We ran TASK on an O-vacancy center (2 adjacent O exchanged for 2 N) near the interface in model 2 of the all-amorphous SiO$_2$-on-InGaZnO$_4$ heterostructure (3.2 Å into the amorphous InGaZnO4 from interface 1) (remark: one site in one model; a metastable level in HSE06; the glass itself may hold the carrier; the defect moves or rebonds away from this site; includes a wider rearrangement of the stack; the same calculation in HSE06 missed its lab check) and found that its E(+3/+2) − E$_V$, with E$_V$ of amorphous InGaZnO$_4$ is 1.53 eV.